Calculated properties

- AgCa<sub>2</sub>FeO<sub>6</sub> (space group R-3): PBEsol+SOC net spin moment 0.3 μB per atom
- B<sub>2</sub>CrW (space group Amm2): hybrid DFT (HSE06) (remark: without LO-TO splitting) top zone-centre optical mode 790 cm⁻¹
- GeNaSb (space group P3m1): WC volume 28 Å3/atom
- Cu<sub>3</sub>Ga (space group Fm-3m): HISS volume 13 Å3/atom